Computed values

When the band of the scissor of GeH2 bonded to two Ge (one mode per cell) at the reacting site after the step Ge2H6(g) → Ge2H5* + H* (at the two atoms of one dimer (bare Ge and bare Ge)) on otherwise H-terminated Si(001)-2×1 (2.4 nm² cell) is calculated with r2SCAN+rVV10 (remark: not checked against measurements; the product may have lower forms), the surface-normal component of the infrared intensity per cell is 27 km/mol.
When the band of the antisymmetric C-H stretch of CH3 bonded to N (the 2nd highest in wavenumber of 3 such; 2 modes per cell) at the reacting site after the step Hf(NMe2)4 → Hf(NMe2)3* + NMe2* on Ru(0001), with a quarter layer of O in hcp hollows (2×2) (1.0 nm² cell) is calculated with DFT-PBEsol (remark: not checked against measurements; the product may have lower forms), the surface-normal component of the infrared intensity per cell is 8.8 km/mol.
We ran DFT-PBEsol on the band of the twist of NH2 bonded to Hf and Si (the higher in wavenumber of 2 such; one mode per cell) at the reacting site after the step N-H* + N-HfCl3* → (N)2HfCl2* + HCl (earlier: HfCl4 binds at N-H and loses Cl as HCl) on NH2/NH-terminated β-Si3N4(0001) (6.0 NH2 nm⁻², 6.0 NH nm⁻²) (1.5 nm² cell) (remark: not checked against measurements; another conformer than in r2SCAN+rVV10; the product may have lower forms) and found that its surface-normal component of the infrared intensity per cell is 10 km/mol.
When the band of the torsion of OH bonded to Si (mixed with the motion of the slab's own bonds; skeletal bend at Si bonded to four O; one mode per cell) at the reacting site before the step O-H* + (O)2Hf(C5H5)(NMe2)* → (O)3Hf(C5H5)* + HNMe2 (earlier: HfCp(NMe2)3 binds at O-H and loses NMe2 as HNMe2, then the grafted group loses NMe2 as HNMe2 to another O-H) on amorphous SiO2 with a surface OH density of 4.1 nm⁻² (1.5 nm² cell) is calculated with rev-vdW-DF2 (remark: not checked against measurements; one small patch, and a learned potential made the glass; less sure, as it couples to atoms that were held), the surface-normal component of the infrared intensity per cell is 1.5 km/mol.